Calculated properties

Within MACE-MPA-0 (machine-learned potential), Fe3SnGe (space group #160) (-1.5% biaxial strain in the (0001) plane) is found to have a volume of 14.7 Å³ per atom.

Within PBEsol, Pb3C2Ge (space group Imm2) is found to have a volume of 22.1 Å³ per atom.

ordered In0.25Ga0.75S (space group #156) (+1% biaxial strain in the (0001) plane) was studied in r2SCAN+rVV10, where its volume equals 23.0 Å³ per atom.

Sr2TiMnO6 (space group #123) (+1.6% biaxial strain in the (001) plane) was studied in PBEsol (remark: not the ground state), where its volume equals 11.6 Å³ per atom.

Ba2OS (space group R-3m) was studied in WC, where its volume equals 25.8 Å³ per atom.

perovskite CsCdF3 was studied in CHGNet 0.3.0+D3(BJ) (machine-learned potential), where its volume equals 18.5 Å³ per atom.

Hf3Si3As8 (space group #44) was studied in LDA, where its volume equals 21.0 Å³ per atom.

HfSe2 (space group #122) was studied in PBEsol (remark: doubtful: it relaxed to a cell whose proportions differ from the given one's by over 8%), where its volume equals 31.0 Å³ per atom.

CrTaN2 (space group #123) (no spin) was studied in PBE, where its volume equals 9.7 Å³ per atom.

InGaAlSb3 (space group #156) was studied in MACE-MPA-0 (machine-learned potential), where its volume equals 31.8 Å³ per atom.

LiZnF3 (space group Cmcm) was studied in PBE, where its volume equals 10.8 Å³ per atom.

CaMn2Te3 (space group #164) was studied in r²SCAN (remark: not the ground state), where its volume equals 27.5 Å³ per atom.